Relaxed structures from a DFT study of the aqueous cleavage of the Si-O bond of Si(OSiH3)2F-OSiH3 (a cluster model of SiO2) by water (helped by F⁻); 3 further explicit waters

They can include metastable forms and fragments. Learned potentials proposed many of the starting structures.

An intermediate (2 F, 17 H, 7 O and 4 Si atoms, charge -1, singlet), relaxed in B3LYP-D4 in a continuum of water:
30
pbc="F F F"
F -2.353 -0.708 0.033
Si -0.742 -0.304 0.425
O -1.022 -0.455 2.053
Si -2.298 -0.833 3.023
O -0.844 1.186 -0.286
Si -2.002 2.016 -1.108
O 1.021 0.156 0.953
Si 1.59 0.106 2.532
O -0.336 -1.034 -3.257
F 2.537 0.735 -0.782
O 2.525 -1.935 -0.891
O 1.352 1.193 -3.106
O -0.172 -1.576 -0.464
H -2.795 -2.202 2.742
H -1.806 -0.768 4.419
H -3.404 0.139 2.848
H -1.388 3.293 -1.547
H -2.47 1.272 -2.301
H -3.162 2.314 -0.232
H 1.477 -1.252 3.101
H 0.912 1.103 3.387
H 3.024 0.467 2.415
H 0.229 -0.228 -3.244
H 2.606 -2.282 -1.792
H 1.788 1.079 -2.224
H 2.69 -0.966 -0.971
H 1.712 0.463 0.161
H -0.373 -1.301 -2.316
H 0.901 2.049 -3.057
H 0.802 -1.726 -0.514

An intermediate (2 F, 17 H, 7 O and 4 Si atoms, charge -1, singlet), relaxed in B3LYP-D4 in a continuum of water:
30
pbc="F F F"
F 0.095 2.569 0.552
Si 0.106 1.003 -0.113
O 0.174 -0.737 -0.941
Si -0.07 -1.045 -2.577
O 0.154 1.559 -1.671
Si 0.163 3.018 -2.434
O 1.504 0.578 0.658
Si 2.489 1.295 1.765
O -0.972 -0.564 3.216
F -1.242 -2.924 2.018
O 0.776 -2.655 0.547
O -1.335 0.627 0.589
O -2.638 -1.718 0.198
H 1.05 -0.535 -3.393
H -0.118 -2.523 -2.677
H -1.358 -0.473 -3.016
H -1.059 3.795 -2.113
H 0.198 2.74 -3.889
H 1.361 3.804 -2.054
H 1.743 1.677 2.988
H 3.143 2.498 1.194
H 3.53 0.302 2.123
H -1.081 0.011 2.435
H -1.068 -1.473 2.835
H -0.008 -2.797 1.18
H 1.527 -2.4 1.105
H -1.778 -0.231 0.36
H 0.433 -1.54 -0.309
H -3.55 -1.623 0.51
H -2.169 -2.239 0.91
